Computed values

Cs2TlBiS3 [P-1, #2] | r2SCAN+rVV10 | V/N: 36 Å3/atom
Al7Ge13Si4Te8 [P3m1, #156] | optB86b-vdW | V/N: 27 Å3/atom
ThGeTe [I4/mmm, #139] | DFT (r2SCAN) | V/N: 27 Å3/atom
Mg38GeO40 [P2/m, #10] | DFT (r2SCAN) | V/N: 9 Å3/atom